Simulation summary

* Li3PS4 in I-42m, (100) slab, 5.5 Å slab: PW91 (remark: doubtful: it includes the strain energy of another functional's geometry) E_surf 0.51 J m-2
* TiSiC2 in P63mc, P substituting for C (next to 1 Si and 3 Ti), 1 in 16: MACE-MPA-0 (machine-learned potential) substitution energy E_sub 0.69 eV
* TiSi, (100) film, about 10 Å thick, with Al for the outermost Si: DFT-LDA computed band gap 0.00 eV
* ordered RbCl0.5I0.5 in P4/mmm, Te at the Cl position, 1-in-8 replacement: DFT (PBE) total spin moment per cell 0.996 μ_B, maximum local spin moment 0.376 μ_B